Computed values

[HSE06] (10-10)-oriented Bi2La3Se surface (P-3m1, No. 164), 3.9 Å film (remark: doubtful): E_vac − EF = 2.8 eV
[HSE06] (11-20)-oriented Cd2Gd surface (P6/mmm, No. 191), 4.9 Å film: E_vac − EF = 4.0 eV
[r2SCAN] (001)-oriented FeB-type HfSi surface, 10.4 Å film: E_vac − EF = 4.1 eV
[r2SCAN] (10-10)-oriented Rh2V3Ta3 surface (R32, No. 155), 10.0 Å film: E_vac − EF = 4.1 eV
[SCAN+rVV10] (110)-oriented AlRh2Mg surface (P4/mmm, No. 123), 4.2 Å film: E_vac − EF = 4.5 eV
[HSE06] (10-10)-oriented PtHf6P2 surface (P-62m, No. 189), 19.0 Å film: E_vac − EF = 3.9 eV
[r2SCAN] (110)-oriented ZrY2As3 surface (I4/mmm, No. 139), 8.4 Å film: E_vac − EF = 3.5 eV
[r2SCAN+SOC] (11-20)-oriented GaInSc4N2 surface (P-6m2, No. 187), 8.0 Å film: E_vac − EF = 2.9 eV
[HSE06] (110)-oriented In4ZrSc5 surface (P4/mmm, No. 123), 7.0 Å film: E_vac − EF = 3.9 eV
[HSE03] IrB, slab cut parallel to the (100) plane, about 8 Å thick, with Pt for the outermost Ir: E_vac − EF = 5.2 eV
[PBEsol] CoTi, slab cut parallel to the (001) plane, about 8 Å thick, with Ni for the outermost Co: E_vac − EF = 4.2 eV
[PBEsol] PdCuAl2 (Fm-3m), (110) surface, 8.5 Å film: E_vac − EF = 4.8 eV
[HSE06] (110)-oriented VHf2C3 surface (I4/mmm, No. 139), 9.0 Å film: E_vac − EF = 3.7 eV
[PBEsol] (10-10)-oriented AlCoF6 surface (R-3, No. 148), 7.2 Å film: E_vac − EF = 8.4 eV
[PBEsol] (10-11)-oriented Au2Ti2C surface (R-3m, No. 166), 10.5 Å film: E_vac − EF = 3.8 eV
[WC] (001)-oriented NiTa surface (P4/nmm, No. 129), 5.8 Å film: E_vac − EF = 3.8 eV